First-principles data

SrInAlTe₄(100) slab in P4/nbm, 12.4 Å thick film
functional: DFT-PBEsol
electron affinity: 4.38 eV